Calculated properties

compound; system; functional; remark; K_VRH [GPa]; shear modulus (Voigt–Reuss–Hill average) [GPa]
ZrO2 (polar orthorhombic, Pca2_1) co-doped with Y on 6.25% and Ti on 3.12% of cation sites, with charge-compensating vacancies on 1.56% of the O sublattice; fully relaxed Zr29Y2TiO63 supercell, one special quasi-random structure; HSE06; "not checked against measurements; uncertain, as one strain is very soft"; 81; 57
Hf0.5Zr0.5O2:Ce (Pca2₁, Ce on 3.12% of cation sites); fully relaxed Zr16Hf15CeO64 supercell, one special quasi-random structure; r²SCAN; not checked against measurements; 212; 109
polar orthorhombic (Pca21) Hf0.5Zr0.5O2 with Nb on 6.25% of the cation sites and N on 3.12% of the anion sites; stress-free, one quasi-random Hf15Zr15Nb2O62N2 cell; PBEsol; not checked against measurements; 211; 107
Si-doped polar orthorhombic (Pca2_1) ZrO2 with Si on 6.25% of cation sites, the dopants filling adjacent cation planes normal to the polar phase's c axis in turn; relaxed lattice, Zr30Si2O64 simulation cell; r²SCAN+rVV10; not checked against measurements; 185; 86
polar orthorhombic (Pca21) HfO2 with Ni on 3.12% of the cation sites and compensating vacancies on 1.56% of the O sites; stress-free, one quasi-random Hf31NiO63 cell; r²SCAN; not checked against measurements; 213; 110
polar orthorhombic (Pca21) HfO2 with Ba on 3.12% of the cation sites and compensating vacancies on 1.56% of the O sites; stress-free, one quasi-random Hf31BaO63 cell; HSE06; not checked against measurements; 203; 109
Si-doped Pca21 HfO2, 6.25% of cation sites, with (010)-layered dopants occupying adjacent cation planes in sequence; relaxed lattice, Hf30Si2O64 simulation cell; HSE06; "not checked against measurements; the polar phase is strongly distorted; uncertain, as one strain is very soft"; 178; 64
polar o-phase of Hf0.5Zr0.5O2 (space group Pca2_1) doped with V at 12.5% of cation sites and charge-balanced by vacancies on 3.12% of cation sites; fully relaxed Zr14Hf13V4O64 supercell, one special quasi-random structure; PBEsol; "not checked against measurements; uncertain, as one strain is very soft"; 100; 47
polar o-ZrO2 co-doped on the cation sublattice with La (12.5%) and Ta (12.5%); fully relaxed Zr24La4Ta4O64 supercell, one special quasi-random structure; r²SCAN; "not checked against measurements; the polar phase is strongly distorted; uncertain, as one strain is very soft"; 137; 47
ZrO2 (polar orthorhombic Pca2₁) doped with Sc on 6.25% of the cation sublattice and charge-balanced by vacancies on 1.56% of O sites; fully relaxed Zr30Sc2O63 supercell, one special quasi-random structure; r²SCAN+rVV10; not checked against measurements; 210; 103
polar o-phase HfO2 with Si replacing 12.5% of the cations plane by plane, in adjacent cation planes normal to its a axis; relaxed lattice, Hf28Si4O64 simulation cell; HSE06; not checked against measurements; 206; 101
Hf0.5Zr0.5O2 (polar orthorhombic Pca2₁) doped with Sb on 12.5% of the cation sublattice and charge-balanced by vacancies on 3.12% of O sites; fully relaxed Hf14Zr14Sb4O62 supercell, one special quasi-random structure; LDA; "not checked against measurements; uncertain, as one strain is very soft"; 192; 90